When a surface Zn atom (bonded to 3 O, and to C of the adsorbate; 0.7 Å below the adsorbate-free surface's top heavy atom) beside intact adsorbed Pt(MeCp)Me3 on amorphous InGaZnO4 bearing 6.9 OH groups per square nanometer (areal coverage of 0.86 per square nanometer) is calculated with HSE06 ΔSCF on r²SCAN+rVV10 geometries (remark: its lab check passed, but had no case like this; one small patch, and a learned potential made the glass; the surface is metastable, as it has a lower form; partly dissociated, with a bond stretched by over 18%; a bond of the surface opens), the zinc 2p3/2 core-electron binding energy shift (ΔCEBE) from the same level in the substrate is 0.55 eV.

When the band of the Si-O stretch of OH bonded to Si (mixed with the bend of OH bonded to Si; motion of the slab's own bonds; the lower in wavenumber of 2 such; 2 modes per cell) at the reacting site after the step O-Hf(C5H5)(OH)2* + H2O → O-Hf(OH)3* + CpH (earlier: HfCp(NMe2)3 binds at O-H and loses NMe2 as HNMe2, then H2O replaces the grafted group's NMe2 with OH, releasing HNMe2 (twice)) on hydroxylated α-cristobalite SiO2(101) (single silanols, 4.9 OH/nm²) (simulation cell of 1.6 nm²) is calculated with r²SCAN+rVV10 (remark: such values missed their lab check in r2SCAN+rVV10; the product may have lower forms), the intensity-weighted harmonic frequency ΣI_iω_i/ΣI_i is 912 cm^-1 and the harmonic frequency ω of the deuterated analog (D for H) is 899 cm^-1.

When rock salt GaN with Mg on 12.5% of the cation sites and W on 4.17% of the cation sites (stress-free, one quasi-random Ga40Mg6W2N48 cell) is calculated with HSE06 on r²SCAN+rVV10 geometries (remark: not checked against measurements), the E_VBM − E_VBM(wurtzite), aligned at the anions is -0.10 eV and the conduction band minimum relative to that of the wurtzite phase, anion-aligned is -0.13 eV.

When Hg on Si's site in beta-Si3N4 (P63/m) (charge -1, spin 1/2, about Cs symmetry, nucleus: Si with 4 N at 1.69 to 1.73 Å, 1.69 Å from the atom with the most spin) is calculated with HSE06 (remark: the isotropic part lacks core polarization), the smallest-magnitude principal value of the ²⁹Si hyperfine tensor is 6.84 MHz, the ²⁹Si A-tensor principal component of second-largest magnitude is 13.5 MHz and the largest-magnitude principal value of the ²⁹Si hyperfine tensor is 13.7 MHz.